{"compound": "B2 MgAu", "space_group": "Pm-3m", "system": "(110) surface, 11.5 Å film", "method": "MACE-MPA-0 (machine-learned potential)", "surface formation energy [J m-2]": 0.71}
{"compound": "CdPb", "space_group": "No. 166", "system": "(11-20) surface plane, 11.8 Å thick film", "method": "MACE-MPA-0 (machine-learned potential)", "surface formation energy [J m-2]": 0.31}
{"compound": "CoPtNi", "space_group": "No. 156", "system": "(11-20) surface plane, 6.5 Å thick film", "method": "DFT-PBEsol", "surface formation energy [J m-2]": 2.37}
{"compound": "Cu", "space_group": "No. 225", "system": "(001) surface plane, 10.7 Å thick film", "method": "CHGNet 0.3.0 (machine-learned potential)", "surface formation energy [J m-2]": 1.02, "experiment": "Cu (Fm-3m): mean surface energy = 1.67 J/m² (solid-vapour, used for boundary data at 1065 C)"}
{"compound": "TiGeO4", "space_group": "Cmmm", "system": "(010) surface, 6.5 Å film", "method": "vdW-DF2", "remark": "doubtful: it includes the strain energy of another functional's geometry", "surface formation energy [J m-2]": 0.68}
{"compound": "rocksalt TiN", "system": "(001) surface plane, 4.2 Å thick film", "method": "DFT (LDA)", "remark": "doubtful: it includes the strain energy of another functional's geometry", "surface formation energy [J m-2]": 1.89}
{"compound": "FePd", "space_group": "No. 194", "system": "(10-10) surface plane, 9.3 Å thick film", "method": "DFT-PBEsol", "surface formation energy [J m-2]": 1.81}
{"compound": "Ga5PAs4", "space_group": "No. 160", "system": "(11-20) surface plane, 4.0 Å thick film", "method": "PET-OMat-S (machine-learned potential)", "surface formation energy [J m-2]": 0.46}